DFT results

Q: What does r²SCAN+SOC give for a neutral Si antisite on the Au site (8-fold site) in CaAu6Si2 in P4/mmm (supercell size: 36 atoms)?
A: The DOS within ~0.4 eV of EF is 0.296 states/eV per atom.

Q: What does HSE06 give for Be substituting for Bi in La2BiO2 in I4/mmm (1 in 5)?
A: The DOS within ~0.4 eV of EF is 0.062 states/eV per atom.

Task: estimate the r²SCAN+rVV10 result for a neutral Fe-on-Co antisite (next to 4 B, 3 Co, 5 Fe and 3 Ni) in Fe3Co4NiB4 in Cmm2 (36-atom cell).
Answer: DOS within ~0.4 eV of EF 0.544 states/eV per atom, electron spin polarization in an energy window around EF -53.73 %, total magnetic moment per cell 39.22 μB and largest local spin magnetic moment μ_spin 2.614 μB

Task: estimate the r2SCAN result for a neutral La vacancy (next to 3 Al and 4 Si) in La2AlSi in Amm2 (supercell size: 48 atoms).
Answer: DOS within ~0.4 eV of EF 0.760 states/eV per atom

Q: What does rev-vdW-DF2 give for W2VMoS2Te5Se in P1?
A: The DOS within ~0.4 eV of EF is 0.467 states/eV per atom and the mixing energy relative to W2Mo2S2Te5Se and W2V2S2Te5Se in the Cm structure is 4.366 meV per atom.

Task: estimate the PBEsol result for Ge substituting for Si (site 3 of 3) in Ca4Au5Si3 in Cm (1 in 9).
Answer: DOS within ~0.4 eV of EF 0.344 states/eV per atom

Q: What does vdW-DF2 give for W2B2C in Imm2?
A: The DOS within ~0.4 eV of EF is 0.397 states/eV per atom.

Q: What does HSE06 give for IrSn2 in Fm-3m?
A: The DOS within ~0.4 eV of EF is 0.351 states/eV per atom.

Task: estimate the PBEsol result for a neutral S vacancy in Y8NSe3S3 in R-3m (supercell size: 30 atoms).
Answer: DOS within ~0.4 eV of EF 0.437 states/eV per atom

Task: estimate the HSE12s result for a neutral Ca interstitial in CaYPt4In2 in P-6m2 (32-atom cell).
Answer: DOS within ~0.4 eV of EF 0.380 states/eV per atom

Q: What does optB88-vdW give for a Ge atom occupying a Ta lattice site (13-fold site) in Ta2Se in P4/nmm (12.5% Ge doping)?
A: The DOS within ~0.4 eV of EF is 0.541 states/eV per atom.

Task: estimate the OFR2 result for TaW3Se7Te in P3m1.
Answer: DOS within ~0.4 eV of EF 0.258 states/eV per atom